Computed values

PBEsol predicts that Pt2Si in Fm-3m has a magnetic moment per atom of 0.00 μB/atom.